Simulation summary

According to HSE06 ΔSCF on r2SCAN+rVV10 geometries, a C atom (in C4H12HfN2; bonded to 3 H and N; one of 4 alike) of the adsorbed product of the step O-H* + O-Hf(NMe2)3* → (O)2Hf(NMe2)2* + HNMe2 (earlier: Hf(NMe2)4 binds at O-H and loses NMe2 as HNMe2) on monoclinic HfO2(001) hydroxylated to 7.6 bridged OH groups/nm² (coverage 0.95 per nm²) (remark: not checked against measurements; the product may have lower forms) has a core-level C 1s binding-energy shift relative to C bonded to 3 H and N in gaseous Hf(NMe2)4, a mean over 8 such atoms of -0.34 eV.
According to HSE06 ΔSCF on r2SCAN+rVV10 geometries, a C atom (in C5H15N2Si; bonded to 3 H and N; one of 4 alike) of the adsorbed product of the step O-H* + SiMe2(NMe2)2 → O-SiMe(NMe2)2* + CH4 on (101) surface of α-cristobalite SiO2 with a single-silanol density of 4.9 nm⁻² (coverage 0.61 per nm²) (remark: not checked against measurements; the product may have lower forms) has a ΔBE(C 1s) relative to C bonded to 3 H and 1 N in Me2Si(NMe2)2(g) of 0.07 eV.